r2SCAN+rVV10 gives ordered In₀.₅Al₁.₅Te₃ [No. 145] a net spin moment of 0.00 μB/atom.
r2SCAN+rVV10 gives Pd₃Pb₃Bi₄ [No. 97] (non-spin-polarized) an enthalpy of formation of -0.17 eV/atom.
r2SCAN predicts that Y₃AlN [No. 221] has a ρ_calc of 4.71 g/cm^3, an energy relative to competing phases of -74 meV per atom, a cohesive energy (E_coh) of 5.21 eV/atom and a density of states at the Fermi level of 0.40 per eV per atom.
r2SCAN gives Sr₅O₄Te [No. 63] a shear modulus of 31 GPa and a Young's modulus of 79 GPa.
r2SCAN predicts that La4FeIr5 [C2/m] has a bulk modulus K of 119 GPa.
r2SCAN gives the (10-14) surface of SrCaBiTaO6 [R3] an E_surf of 0.97 J m⁻².
r2SCAN gives ordered Hf₀.₅Zr₀.₅O₂(102) surface [No. 115] an E_surf of 1.31 J m⁻².
r2SCAN predicts that Ni6Cu3InGa2 [P-3m1] (remark: the magnetic order is undecided) has a maximum atomic magnetic moment μ_max of 0.31 μ_B, a μ_0M_s of 0.09 T, a magnitude of the spin polarization at the Fermi level of 43 % and an E(lowest non-FM order) − E(FM) of 0.0 meV per magnetic atom.